Calculated properties

Compound, Space group, Theory, N(E) within ~0.4 eV of E_F [states/eV per atom]
Pt₃PdSi₄ (platinum palladium silicide), "Pm, no. 6", revPBE, 0.246